Ca2Rh3O8 (space group C2/m) by r²SCAN -> second-order elastic constant C46 1.5 GPa
ScHf3Ni12 (space group P4/mmm) by r²SCAN -> V/N 12.5 Å^3/atom